polar o-HfO₂ with 3.12% of the cations replaced by Mg and 1.56% of the O sites left vacant as compensation, (111) film at -1% biaxial strain, one quasi-random Hf31MgO63 cell by r²SCAN+rVV10 (remark: not checked against measurements) => mean static k value at fixed strain 20.2, clamped out-of-plane dielectric constant of the film (static) 21.1, mean optical dielectric constant 4.67, static relative permittivity εr along the long axis a at constant strain 18.0, εb at fixed strain (static) 21.4, εcc(0) at fixed strain, c being the polar axis 21.1
polar orthorhombic HfO₂ with Si substituting for 6.25% of the cations, stress-free, one quasi-random Hf30Si2O64 cell by r²SCAN+rVV10 => mean static k value at fixed strain 23.5, static relative permittivity εr along the long axis a at constant strain 18.5, εb at fixed strain (static) 25.9, εcc(0) at fixed strain, c being the polar axis 26.1
P21/c Hf₀.₅Zr₀.₅O₂ with 12.5% of the cations replaced by In and 12.5% by Ta, stress-free, one quasi-random Hf12Zr12In4Ta4O64 cell by r²SCAN+rVV10 => mean static k value at fixed strain 19.2, lowest principal static dielectric constant at constant strain 15.5, intermediate principal static dielectric constant at constant strain 20.4, largest principal static dielectric constant at fixed strain 21.6
rutile-type TiO₂–ZrO₂ superlattice with (001) interfaces, 7 and 1 cation planes in turn, stress-free, space group Pmna, the ideal rutile cell's axes a ≤ b, single domain at 0 K and fixed strain by r²SCAN+rVV10 with PBEsol's Born charges and ε∞ (remark: this method missed its lab check; undoped rutile TiO2 comes out much too soft) => directionally averaged static relative permittivity εr 191, out-of-plane εs 269, zero-frequency relative permittivity along a 152, static dielectric constant along b 152, εc(0) 269
Sc-substituted m-phase Hf₀.₅Zr₀.₅O₂ (P21/c) with a Sc cation fraction of 6.25% and a compensating O-vacancy fraction of 1.56%, clamped to the polar phase's (001) plane at -3% biaxial strain, in its own lowest orientation, one quasi-random Hf15Zr15Sc2O63 cell by r²SCAN+rVV10 (remark: not checked against measurements) => mean static k value at fixed strain 17.1, clamped static out-of-plane κ for the long axis along the film normal and the 2-fold axis in the film plane 15.1, mean optical dielectric constant 4.73, lowest principal static dielectric constant at constant strain 14.8, intermediate principal static dielectric constant at constant strain 17.9, largest principal static dielectric constant at fixed strain 18.7
polar o-ZrO₂ with 6.25% of the cations replaced by Cr and 1.56% of the O sites left vacant as compensation, stress-free, one quasi-random Zr30Cr2O63 cell by r²SCAN+rVV10 => mean static k value at fixed strain 24.4, static relative permittivity εr along the long axis a at constant strain 20.8, εb at fixed strain (static) 25.7, εcc(0) at fixed strain, c being the polar axis 26.7
polar orthorhombic (Pca21) ZrO2, (001) film at -3% biaxial strain by r2SCAN (remark: not checked against measurements) => mean static k value at fixed strain 23.3, clamped out-of-plane dielectric constant of the film (static) 26.1, mean optical dielectric constant 5.06, static relative permittivity εr along the long axis a at constant strain 20.0, εb at fixed strain (static) 23.9, εcc(0) at fixed strain, c being the polar axis 26.1
Lu-doped tetragonal (P42/nmc) ZrO₂ with Lu on 6.25% of cation sites and compensating vacancies on 1.56% of O sites, clamped to the polar phase's (111) plane at +2% biaxial strain, in its own lowest orientation, one quasi-random Zr30Lu2O63 cell by r²SCAN+rVV10 (remark: this method missed its lab check; the tetragonal cell is distorted, and is tetragonal only on average) => mean static k value at fixed strain 56.7, static ε^S33 in the film frame, fourfold axis at ~55° to the film normal 27.8, lowest principal static dielectric constant at constant strain 20.3, intermediate principal static dielectric constant at constant strain 37.7, largest principal static dielectric constant at fixed strain 112.2
rutile TiO₂ supercell (8 formula units) with 1 P substituting for Ti and 1 N for O, lowest arrangement found, stress-free, space group P1, the ideal rutile cell's axes a ≤ b, single domain at 0 K and fixed strain by r²SCAN+rVV10 with PBEsol's Born charges and ε∞ (remark: this method missed its lab check; the cell is polar, so this may be a frozen ferroelectric's response; undoped rutile TiO2 comes out much too soft) => directionally averaged static relative permittivity εr 67.7, zero-frequency relative permittivity along a 52.1, static dielectric constant along b 79.0, εc(0) 72.0
rutile-type TiO₂–HfO₂ superlattice with (100) interfaces, 1 and 3 cation planes in turn, stress-free, space group P2, the ideal rutile cell's axes, single domain at 0 K and fixed strain by LDA (remark: the same calculation in r2SCAN+rVV10 missed its lab check; undoped rutile TiO2 comes out much too soft) => directionally averaged static relative permittivity εr 28.8, out-of-plane εs 29.1, zero-frequency relative permittivity along a 29.1, static dielectric constant along b 30.2, εc(0) 27.0
Sn-alloyed BaTiO₃ perovskite with 3 Sn on the Ti sublattice per 8 formula units, one quasi-random cell, stress-free, space group Cm, pseudocubic axes a ≤ b ≤ c, single domain at 0 K and fixed strain by r²SCAN+rVV10 with PBEsol's Born charges and ε∞ (remark: this method missed its lab check) => directionally averaged static relative permittivity εr 29.2, zero-frequency relative permittivity along a 29.4, static dielectric constant along b 29.0, εc(0) 29.0
polar orthorhombic (Pca21) Hf0.5Zr0.5O2 with Gd on 6.25% of the cation sites and compensating vacancies on 1.56% of the O sites, (001) film at +2% biaxial strain, one quasi-random Hf15Zr15Gd2O63 cell by r2SCAN (remark: not checked against measurements) => mean static k value at fixed strain 26.6, clamped out-of-plane dielectric constant of the film (static) 28.2, mean optical dielectric constant 4.79, static relative permittivity εr along the long axis a at constant strain 21.6, εb at fixed strain (static) 30.0, εcc(0) at fixed strain, c being the polar axis 28.2